First-principles data

| formula | case | method | remark | core-level Ru 3d5/2 binding energy (from the Fermi level, calibrated to one measured line) [eV] | core-level Ru 3d5/2 binding-energy shift (relative to the substrate's own line) [eV] |
|---|---|---|---|---|---|
| adsorbate-free Ru(0001) | surface Ru atom (bonded to 9 Ru, and to S of the adsorbate; level with the adsorbate-free surface's top heavy atom; one of 2 alike) beside reacted BuSH (split into C4H9S (on Ru) and H (on Ru)), coverage 0.99 per nm² | RPBE ΔSCF on r²SCAN+rVV10 geometries | its lab check passed, but had no case like this; other products may be lower | 279.72 | -0.27 |